Simulation summary

At the optB86b-vdW level, a bilayer of H-WSeTe (Se-W-Te from the bottom) in AbA BcB stacking (sites lettered from the bottom, anions in capitals) (remark: not checked against measurements) shows an E_VBM − E_vac (top side) of -4.261 eV and a CBM vs. vacuum (top surface) of -3.344 eV.